compound	functional	remark	result
single Pt atom on freestanding pristine monolayer 1H-WSe2	RPBE on r²SCAN+rVV10 geometries	not checked against measurements	penetration barrier through the sheet from the landing site 3.05 eV
isolated K atom on defective free-standing ML GaS (one V_S, upper face)	RPBE on r²SCAN+rVV10 geometries	not checked against measurements; may not be converged	through-sheet diffusion barrier from above, starting at the landing site 3.26 eV; energy barrier for penetration through the sheet from below, measured from the landing site 3.35 eV
one bismuth atom on a free-standing graphene sheet with a single carbon vacancy	r²SCAN+rVV10	not checked against measurements	penetration barrier through the sheet from the landing site 7.34 eV
lone potassium adatom on suspended monolayer 1H-WS2 with one W and three of its coordinating S atoms missing, cut from the upper surface	HSE06+rVV10 on r²SCAN+rVV10 geometries	not checked against measurements	through-sheet diffusion barrier from above, starting at the landing site 3.34 eV; energy barrier for penetration through the sheet from below, measured from the landing site 3.32 eV
single Na atom on freestanding pristine monolayer 1H-MoSe2	rev-vdW-DF2 on r²SCAN+rVV10 geometries	not checked against measurements	penetration barrier through the sheet from the landing site 5.63 eV
one Pt atom on free-standing graphene with a single C vacancy under 4% biaxial tensile strain	rev-vdW-DF2 on r²SCAN+rVV10 geometries	not checked against measurements; leaving the opening costs more	penetration barrier through the sheet from the landing site 1.58 eV
one Ca atom on free-standing graphene with a Stone-Wales defect	RPBE on r²SCAN+rVV10 geometries	not checked against measurements	penetration barrier through the sheet from the landing site 7.70 eV
one In atom on free-standing graphene with a N-substituted C monovacancy (3 N atoms replacing the rim atoms)	HSE06+rVV10 on r²SCAN+rVV10 geometries	not checked against measurements	penetration barrier through the sheet from the landing site 5.29 eV
single Co atom on freestanding pristine monolayer 1T-ZrS2	rev-vdW-DF2 on r²SCAN+rVV10 geometries	not checked against measurements; assumes that the spin changes freely	penetration barrier through the sheet from the landing site 1.81 eV
one Ag atom on a free-standing 1H-MoS2 monolayer with a top-bottom S vacancy pair at the closest possible separation	rev-vdW-DF2 on r²SCAN+rVV10 geometries	not checked against measurements	penetration barrier through the sheet from the landing site 4.21 eV
one Mn atom on free-standing pristine hexagonal bilayer SiO2	rev-vdW-DF2 on r²SCAN+rVV10 geometries	not checked against measurements	penetration barrier through the sheet from the landing site 1.00 eV
W adatom on substrate-free graphene with a 5/7-ring tilt grain boundary of misorientation 21.8°	r²SCAN+rVV10	not checked against measurements; assumes that the spin changes freely	penetration barrier through the sheet from the landing site 2.94 eV